Within Boltzmann equation in r2SCAN+U, Dy2MnPtO6 in P21/c (remark: without scattering by spins) is found to have a ratio of the best direction's lattice thermal conductivity to the worst's at 300 K by the Boltzmann equation in r2SCAN+U of 1.27, a lattice thermal conductivity in its worst direction at 300 K by the Boltzmann equation in r2SCAN+U of 2.53 W/(m K) and a mean lattice thermal conductivity at 300 K by the Boltzmann equation in r2SCAN+U of 2.85 W/(m K).
tetragonal sodium lanthanum sulfide NaLa4S5 in I4/m, No. 87 was studied in Boltzmann equation in r2SCAN+U (remark: without scattering by electrons; metallic, and in good metals electrons carry most of the heat; the lattice part leaves out scattering by electrons, so may be too high), where its ratio of the best direction's lattice thermal conductivity to the worst's at 300 K by the Boltzmann equation in r2SCAN+U equals 1.55, its lattice thermal conductivity in its worst direction at 300 K by the Boltzmann equation in r2SCAN+U equals 12.14 W/(m K) and its mean lattice thermal conductivity in r2SCAN+U at 300 K equals 14.4 W/(m K).
Within Boltzmann equation in r2SCAN+U, monoclinic zirconium vanadium oxide ZrVO4 in P2/c, No. 13 (remark: without scattering by spins) is found to have a ratio of the best direction's lattice thermal conductivity to the worst's at 300 K by the Boltzmann equation in r2SCAN+U of 1.74, a lattice thermal conductivity in its worst direction at 300 K by the Boltzmann equation in r2SCAN+U of 6.12 W/(m K) and a mean lattice thermal conductivity in r2SCAN+U at 300 K of 8.71 W/(m K).
La2NiTiO6 in P21/c was studied in Boltzmann equation in r2SCAN+U (remark: without scattering by spins), where its ratio of the best direction's lattice thermal conductivity to the worst's at 300 K by the Boltzmann equation in r2SCAN+U equals 1.20, its lattice thermal conductivity in its worst direction at 300 K by the Boltzmann equation in r2SCAN+U equals 3.75 W/(m K) and its mean lattice thermal conductivity in r2SCAN+U at 300 K equals 4.21 W/(m K).
monoclinic silver nickel cobalt oxide AgNiCo3O8 in C2/m, No. 12 was studied in Boltzmann equation in r2SCAN+U (remark: without scattering by electrons or spins), where its ratio of the best direction's lattice thermal conductivity to the worst's at 300 K by the Boltzmann equation in r2SCAN+U equals 4.84, its lattice thermal conductivity in its worst direction at 300 K by the Boltzmann equation in r2SCAN+U equals 4.43 W/(m K) and its mean lattice thermal conductivity in r2SCAN+U at 300 K equals 15.02 W/(m K).
Within Boltzmann equation in r2SCAN+U, monoclinic indium vanadium oxide In2V2O7 in C2/m, No. 12 (remark: without scattering by spins) is found to have a ratio of the best direction's lattice thermal conductivity to the worst's at 300 K by the Boltzmann equation in r2SCAN+U of 1.08, a lattice thermal conductivity in its worst direction at 300 K by the Boltzmann equation in r2SCAN+U of 4.35 W/(m K) and a mean lattice thermal conductivity in r2SCAN+U at 300 K of 4.49 W/(m K).
Within Boltzmann equation in r2SCAN+U, Cu2MoO5 in C2/m (remark: without scattering by spins) is found to have a ratio of the best direction's lattice thermal conductivity to the worst's at 300 K by the Boltzmann equation in r2SCAN+U of 2.86, a lattice thermal conductivity in its worst direction at 300 K by the Boltzmann equation in r2SCAN+U of 1.17 W/(m K) and a mean lattice thermal conductivity in r2SCAN+U at 300 K of 2.00 W/(m K).
Within Boltzmann equation in r2SCAN+U, orthorhombic magnesium iron oxide Mg2FeO4 in Cmmm, No. 65 (remark: without scattering by spins) is found to have a ratio of the best direction's lattice thermal conductivity to the worst's at 300 K by the Boltzmann equation in r2SCAN+U of 2.74, a lattice thermal conductivity in its worst direction at 300 K by the Boltzmann equation in r2SCAN+U of 14.63 W/(m K) and a mean lattice thermal conductivity in r2SCAN+U at 300 K of 23.7 W/(m K).